Crystal	Space group	Functional	Electronic specific heat coefficient γ calculated with r2SCAN [mJ/(mol K²)]
ScPt2Si	Cmcm, No. 63	r²SCAN with the coupling to phonons	3.00
HoPt7Si2	I4/mmm	r²SCAN with the coupling to phonons	7.24
PrPtAl	P-62m, No. 189	r²SCAN with the coupling to phonons	9.06
LuPtAl	P-62m, No. 189	r²SCAN with the coupling to phonons	5.05